Calculated properties

| crystal | symmetry | functional | result |
|---|---|---|---|
| Bi<sub>2</sub>Po<sub>2</sub>Te | R-3m | rev-vdW-DF2 | magnetic moment 0.00 μB/atom |
| TeCl | C2/m | r2SCAN+rVV10 | formation energy -0.49 eV/atom |
| FeSbSe | P2<sub>1</sub>/c | r²SCAN | formation energy -0.14 eV/atom |
| BaHCl | P4/nmm | HSE06 | computed band gap 4.44 eV |
| MoInSi2 | P4/mmm | r2SCAN+rVV10 | computed band gap 0.00 eV |
| ordered GaI<sub>0.5</sub>Br<sub>0.5</sub> | Cm | r2SCAN+D4 | computed band gap 0.82 eV |
| lead yttrium palladium oxide Pb<sub>2</sub>YPdO<sub>6</sub> | Cmmm | r²SCAN | volume 14.4 Å³/atom |
| intermetallic MgPd<sub>6</sub>Pb | Fm-3m | r²SCAN | density 11.24 g/cm³; energy above competing phases 13 meV/atom; cohesive energy 4.02 eV/atom; states at Fermi level 0.74 per eV per atom |
| Li2NiRu3Si2 | P-4m2 | r²SCAN | volume 11.6 Å³/atom |
| intermetallic TiGa<sub>2</sub> | Cmcm | r²SCAN | formation energy -0.40 eV/atom |
| thorium germanide Th<sub>2</sub>Ge | I4/mcm | r²SCAN | density 10.62 g/cm³; energy above competing phases -12 meV/atom; cohesive energy 5.89 eV/atom; states at Fermi level 0.60 per eV per atom |
| CaZnPH | P3m1 | r²SCAN | computed least direct gap 2.44 eV |